| Formula | System | Functional | Remark | Harmonic wavenumber (intensity-weighted mean) [cm-1] |
|---|---|---|---|---|
| SiO2(101) (α-cristobalite, 4.9 single silanols/nm²) | band of the bend of OH bonded to Si (mixed with the Si-O stretch of OH bonded to Si; motion of the slab's own bonds; the lower in wavenumber of 2 such; 2 modes per cell) at the reacting site before the step O-HfCl3* + glycol → O-HfCl2(OCH2CH2OH)* + HCl (earlier: HfCl4 binds at O-H and loses Cl as HCl), 1.6 nm² surface cell | PBEsol | such values missed their lab check in r2SCAN+rVV10; less sure, as it couples to atoms that were held | 842 |